Calculated properties

With r2SCAN on HSE06 geometries, we obtain for substitutional boron adjacent to a silicon interstitial in Si (charge 0, spin 1/2, about Cs symmetry, nucleus: Si with 4 Si at 2.35 to 2.36 Å, 5.61 Å from the atom with the most spin, mean of 2 alike) (remark: this charge is never the stable one; the isotropic part lacks core polarization) an isotropic HFCC of ²⁹Si of -24.2 MHz and an anisotropic ²⁹Si hyperfine constant b (A∥ = a + 2b) of -2.33 MHz.
Calculations on Ge on Si's site in β-Si3N4 (P63/m) (charge -1, spin 1/2, about Cs symmetry, nucleus: Si with 4 N at 1.73 to 1.74 Å, 4.51 Å from the atom with the most spin) with HSE06 (remark: this charge is never the stable one; the isotropic part lacks core polarization) yield an isotropic HFCC of ²⁹Si of -19.1 MHz and an anisotropic ²⁹Si hyperfine constant b (A∥ = a + 2b) of -0.91 MHz.